According to r2SCAN ΔSCF on r2SCAN+rVV10 geometries, a surface Al atom (bonded to 3 O, and to I of the adsorbate; 0.2 Å above the adsorbate-free surface's top heavy atom) beside intact adsorbed HI on Al₂O₃(0001) (α phase, clean surface) (coverage 0.73 per nm²) (remark: its lab check passed, but had no case like this; at best metastable, as a reacted form is lower) has an Al 2p3/2 core-level shift with respect to the substrate line of -0.02 eV, an Al 2p3/2 BE shift from the substrate line (initial-state part only) of -0.24 eV and a final-state relaxation term in BE(Al 2p3/2) − BE(substrate Al 2p3/2) of 0.22 eV.
According to r2SCAN ΔSCF on r2SCAN+rVV10 geometries, a surface Al atom (bonded to 3 N, and to N of the adsorbate; 0.1 Å above the adsorbate-free surface's top heavy atom; one of 2 alike) beside intact adsorbed Hf(NEtMe)4 on bare AlN(10-10) (coverage 0.59 per nm²) (remark: its lab check passed, but had no case like this; partly dissociated, with a bond stretched by over 18%; at best metastable, as a reacted form is lower) has an Al 2p3/2 core-level shift with respect to the substrate line of -0.18 eV, an Al 2p3/2 BE shift from the substrate line (initial-state part only) of -0.22 eV and a final-state relaxation term in BE(Al 2p3/2) − BE(substrate Al 2p3/2) of 0.04 eV.